Simulation summary

r²SCAN predicts that MgNiZn (space group I4mm) has an average atomic basin volume of magnesium from Bader analysis of 5.8 Å3, an average atomic basin volume of nickel from Bader analysis of 19.0 Å3 and an average atomic basin volume of zinc from Bader analysis of 17.5 Å3.